| compound | symmetry | case | theory | remark | result |
|---|---|---|---|---|---|
| trigonal Mg5CdSSe5 | P31m | - | HLE17 | - | hole mass (harmonic mean over directions) 0.709 m_e |
| Na3LiTi4Ir4Sn4 | P-43m | - | DFT-r2SCAN | - | hole mass (harmonic mean over directions) 0.701 m_e; median energy of the optical transitions 3.078 eV; energy of mixing from LiTiIrSn and NaTiIrSn in the F-43m structure 5.316 meV/atom |
| orthorhombic ZnAg2SiS4 | Fmm2 | - | DFT-r2SCAN | doubtful | hole mass (harmonic mean over directions) 1.094 m_e |
| monoclinic BaCaAuO2Cl | P2/m | - | HISS | - | hole mass (harmonic mean over directions) 2.666 m_e; shear modulus (Hill average) 20.07 GPa; Young's modulus (Hill average) 53.10 GPa; highest zone-centre vibration of the computed cell 628.8 cm⁻¹; energy of mixing from Ba2AuO2Cl and Ca2AuO2Cl in the R-3m structure 35.78 meV/atom; Poisson's ratio (Hill average) 0.323 |
| hexagonal TeAsCl | P63mc | sheet, 2-layer | DFT (LDA) | - | hole mass (harmonic mean over directions) 0.840 m_e |
| monoclinic BaSb2O4 | C2/m | - | MS0 | - | hole mass (harmonic mean over directions) 2.026 m_e |
| orthorhombic B8P6SbAs | Amm2 | - | DFT-HSE06 | - | hole mass (harmonic mean over directions) 0.276 m_e; energy of mixing from B4P3As and B4P3Sb in the I-42m structure 7.488 meV/atom |
| orthorhombic CaMnOS | Cmc21 | - | DFT-r2SCAN | not the ground state | hole mass (harmonic mean over directions) 1.411 m_e; largest spin moment on one atom 4.057 μB |
| In4GaP5 | I-4m2 | - | DFT-r2SCAN | - | hole mass (harmonic mean over directions) 0.184 m_e |
| AgCuAl2Te4 | I-42m | - | N12 | - | hole mass (harmonic mean over directions) 0.230 m_e |
| Cu2ZrSSeTe | C2/m | - | DFT-r2SCAN | - | hole mass (harmonic mean over directions) 0.297 m_e |
| triclinic MgGaAlS3Se | P1 | - | DFT-PBEsol | doubtful | hole mass (harmonic mean over directions) 1.282 m_e |
| orthorhombic MgTa2Se2S2 | Pnnm | - | DFT-r2SCAN | - | hole mass (harmonic mean over directions) 0.567 m_e; shear modulus (Hill average) 55.93 GPa; Young's modulus (Hill average) 138.6 GPa; energy of mixing from MgTa2S4 and MgTa2Se4 in the Pnnm structure 7.202 meV/atom; Poisson's ratio (Hill average) 0.239; longitudinal speed of sound in a polycrystal 4.675 km/s |
| InAl2P2As | Cm | - | DFT (LDA) | - | hole mass (harmonic mean over directions) 0.252 m_e |
| trigonal Rb2NaIrBr6 | P-3m1 | - | vdW-DF | - | hole mass (harmonic mean over directions) 2.868 m_e |
| tetragonal CaCu2GeSe4 | I-42m | - | DFT-PBEsol | - | hole mass (harmonic mean over directions) 0.673 m_e; shear modulus (Hill average) 9.59 GPa; Young's modulus (Hill average) 27.19 GPa; elastic constant C11 81.85 GPa; elastic constant C12 64.36 GPa |